DFT results

## α-quartz SiO2 (space group P3221), C on Si's site next to interstitial Na, charge 0, C1 symmetry, local vibrational mode: the highest of 2, mainly a stretch of O-C
RPBE at r2SCAN's lattice results
remark: its lab check passed, but had no case like this
harmonic frequency: 1307 cm^-1

## bare Si(001)-2×1, band of the antisymmetric deformation of GeH3 bonded to Si (2 modes per cell) at the reacting site after the step GeH4(g) → GeH3* + H* (at the two atoms of one dimer (bare Si and bare Si)), lateral cell size 2.4 nm²
r2SCAN+rVV10 results
remark: the product may have lower forms
intensity-weighted ⟨ν̃_harm⟩: 877 cm^-1
harmonic frequency ω of the deuterated analog (D for H): 624 cm^-1